Calculated properties

1. gaseous C2F5COF, name: pentafluoropropionyl fluoride: ωB97X-D3(BJ) partial charge per F atom (Hirshfeld) -0.06 e, least positive Hirshfeld partial charge among the carbon atoms 0.11 e, most positive stockholder (Hirshfeld) charge of any C atom 0.21 e, net atomic charge of oxygen in the Hirshfeld scheme -0.19 e
2. gaseous CF3CO⁻, singlet, anion of: trifluoroacetyl radical: ωB97X-D3(BJ) partial charge per F atom (Hirshfeld) -0.14 e, least positive Hirshfeld partial charge among the carbon atoms -0.30 e, most positive stockholder (Hirshfeld) charge of any C atom 0.10 e, net atomic charge of oxygen in the Hirshfeld scheme -0.38 e
3. gaseous C5F12, name: perfluoropentane: ωB97X-D3(BJ) partial charge per F atom (Hirshfeld) -0.07 e, least positive Hirshfeld partial charge among the carbon atoms 0.13 e, most positive stockholder (Hirshfeld) charge of any C atom 0.22 e
4. gaseous CHF2CHF2, name: 1,1,2,2-tetrafluoroethane: ωB97X-D3(BJ) partial charge per F atom (Hirshfeld) -0.09 e, sum of Hirshfeld atomic charges within each CH group 0.17 e
5. gaseous 1,2,4,5-C6H2F4, name: 1,2,4,5-tetrafluorobenzene: ωB97X-D3(BJ) partial charge per F atom (Hirshfeld) -0.06 e, Hirshfeld charge on each C atom that bears no H 0.05 e, sum of Hirshfeld atomic charges within each CH group 0.02 e
6. gaseous C2F5CN⁺, doublet, much stretched, cation of: pentafluoropropionitrile: ωB97X-D3(BJ) (remark: DFT may falsely share the charge between the ion's pieces) partial charge per F atom (Hirshfeld) 0.06 e, least positive Hirshfeld partial charge among the carbon atoms 0.09 e, most positive stockholder (Hirshfeld) charge of any C atom 0.36 e, net atomic charge of nitrogen in the Hirshfeld scheme -0.02 e, lowest integrated spin density on a single F atom (Hirshfeld partitioning) 0.07, max. Hirshfeld spin on any one F atom 0.09
7. gaseous C2F5Cl⁺, doublet, cation of: chloropentafluoroethane: ωB97X-D3(BJ) partial charge per F atom (Hirshfeld) 0.05 e, least positive Hirshfeld partial charge among the carbon atoms 0.23 e, most positive stockholder (Hirshfeld) charge of any C atom 0.32 e, net atomic charge of chlorine in the Hirshfeld scheme 0.23 e, Hirshfeld spin population per F atom 0.08, lowest integrated spin density on a single C atom (Hirshfeld partitioning) 0.21
8. gaseous CH2FCHF2⁺, doublet, cation of: 1,1,2-trifluoroethane: ωB97X-D3(BJ) partial charge per F atom (Hirshfeld) 0.05 e, Hirshfeld group charge of CH2 0.43 e, Hirshfeld group charge of CH 0.42 e, lowest integrated spin density on a single F atom (Hirshfeld partitioning) 0.10, max. Hirshfeld spin on any one F atom 0.13, spin population (Hirshfeld) of the CH2 moiety 0.36
9. gaseous CF3SO3H, name: trifluoromethanesulfonic acid: ωB97X-D3(BJ) partial charge per F atom (Hirshfeld) -0.06 e, net atomic charge of carbon in the Hirshfeld scheme 0.20 e, net atomic charge of sulfur in the Hirshfeld scheme 0.51 e, Hirshfeld group charge of OH 0.04 e, Hirshfeld charge on each O atom that bears no H -0.27 e
10. gaseous C2F6⁺, doublet, cation of: hexafluoroethane: ωB97X-D3(BJ) partial charge per F atom (Hirshfeld) 0.06 e, partial charge per C atom (Hirshfeld) 0.33 e, Hirshfeld spin population per F atom 0.09, Hirshfeld spin population per C atom 0.24